Simulation summary

transition-state theory on optB88-vdW//r²SCAN+rVV10 run on clean Ru(0001) surface, HfCl4 adsorbed on a full inhibitor layer of butylsilane (bound by SiH3(nBu) → SiC4H10* + H2; 6.3 per nm²), less one molecule per cell,, 1.57 nm² supercell, gas pressure 10 Pa (remark: not checked against measurements; the reference layer relaxed to a lower form; with estimated vibrations) finished: log10(equilibrium coverage) of the molecularly adsorbed species at 250 °C, as a fraction of sites and with reactions neglected = -8.4